{"formula": "rock salt PbTe", "sg": "Fm-3m, #225", "case": "at 1.5 GPa", "xc": "DFT-PBEsol", "remark": "doubtful", "static permittivity": 137.7, "experiment": "PbTe (Fm-3m) at ambient pressure: static permittivity = 400 (300 K, paraelectric; small-field value at 77 K about twice as large)"}
{"formula": "ordered Sn0.5Si0.5O2", "sg": "Cmmm, #65", "xc": "DFT-PBE", "static permittivity": 14.3}